DFT results

With LAK on r2SCAN geometries, we obtain for bulk AlAs (F-43m) in which S substitutes for 6.25% of the As (N_S = 1.4×10²¹ cm⁻³) (periodic array of neutral dopants, at the undoped r2SCAN lattice, no spin-orbit coupling) (remark: the same calculation in HSE06 missed its lab check) a m*_opt (undoped host, rigid bands, same electron concentration) of 0.461 m₀ and a rigid-band unscreened plasma energy of the pristine host at equal electron density of 2.02 eV.